Simulation summary

We ran SCAN on MoTaS2Se2 (space group No. 156) (under 4.5 GPa) and found that its density of states N(E) averaged over approximately EF ± 0.2 eV is 0.429 states/eV per atom.

When NiFeB2 (space group No. 38) (under biaxial strain of +1% in the (001) plane) is calculated with DFT-LDA, the total magnetic moment per atom is 0.26 Bohr magnetons per atom.